Calculated properties

AlZn3Ti4 (112) surface [Pmmm] by the study of adsorption in HSE06+D4 (starting from r²SCAN's structures) → ΔE_Cl* (HSE06+D4) -2.44 eV
MoNb2Ti3 (10-1) surface [P21/m] by the study of adsorption in HSE06+D4 (starting from r²SCAN's structures) → ΔE_Cl* (HSE06+D4) -2.96 eV